We ran transition-state theory on PBEsol with r2SCAN+rVV10's prefactor on a stepped Ir(100) surface with a single Rh adatom at a close-packed step (remark: the same calculation in r2SCAN+rVV10 missed its lab check on barriers) and found that its interlayer mass-transport rate per path, hopping mechanism, downward, at 25 °C is 9.6e-13 s⁻¹, its interlayer mass-transport rate per path, hopping mechanism, downward, at 100 °C is 8.1e-08 s⁻¹, its interlayer mass-transport rate per path, hopping mechanism, downward, at 250 °C is 0.034 s⁻¹ and its interlayer mass-transport rate per path, hopping mechanism, downward, at 400 °C is 44 s⁻¹.

We ran transition-state theory on RPBE with r2SCAN+rVV10's prefactor on a single Cu adatom at a close-packed Cu(100) step with Mg occupying half of the edge sites in alternation (remark: the same calculation in r2SCAN+rVV10 missed its lab check on barriers; the adatom is metastable, as it's lower once it enters or rearranges the surface; the added element's arrangement is assumed) and found that its interlayer mass-transport rate per path, hopping mechanism, downward, at 25 °C is 17000 s⁻¹, its interlayer mass-transport rate per path, hopping mechanism, downward, at 100 °C is 1.1e+06 s⁻¹, its interlayer mass-transport rate per path, hopping mechanism, downward, at 250 °C is 1.2e+08 s⁻¹ and its interlayer mass-transport rate per path, hopping mechanism, downward, at 400 °C is 1.6e+09 s⁻¹.

We ran transition-state theory on r2SCAN+rVV10 with PBEsol's prefactor on a stepped Rh(100) surface with a single Ir adatom at a close-packed step (remark: this method missed its lab check on barriers; the program warned about an electronic state; the slab's magnetism may be an artefact) and found that its interlayer mass-transport rate per path, hopping mechanism, downward, at 25 °C is 1.9e-14 s⁻¹, its interlayer mass-transport rate per path, hopping mechanism, downward, at 100 °C is 3.3e-09 s⁻¹, its interlayer mass-transport rate per path, hopping mechanism, downward, at 250 °C is 0.0031 s⁻¹ and its interlayer mass-transport rate per path, hopping mechanism, downward, at 400 °C is 6.4 s⁻¹.

When a lone Ru adatom at an A step (square microfacet) of Ru(0001), with Mg at every third step-edge site is calculated with transition-state theory on PBEsol (remark: the same calculation in r2SCAN+rVV10 missed its lab check on barriers; the adatom is metastable, as it's lower once it enters or rearranges the surface; the added element's arrangement is assumed), the interlayer mass-transport rate per path, hopping mechanism, downward, at 25 °C is 4.1e-06 s⁻¹, the interlayer mass-transport rate per path, hopping mechanism, downward, at 100 °C is 0.017 s⁻¹, the interlayer mass-transport rate per path, hopping mechanism, downward, at 250 °C is 230 s⁻¹ and the interlayer mass-transport rate per path, hopping mechanism, downward, at 400 °C is 44000 s⁻¹.

When a stepped Ag(100) surface with a single W adatom at a close-packed step is calculated with transition-state theory on r2SCAN+rVV10 (remark: this method missed its lab check on barriers; the adatom is metastable, as it's lower once it enters or rearranges the surface), the interlayer mass-transport rate per path, hopping mechanism, downward, at 25 °C is 0.0017 s⁻¹, the interlayer mass-transport rate per path, hopping mechanism, downward, at 100 °C is 1.9 s⁻¹, the interlayer mass-transport rate per path, hopping mechanism, downward, at 250 °C is 5600 s⁻¹ and the interlayer mass-transport rate per path, hopping mechanism, downward, at 400 °C is 480000 s⁻¹.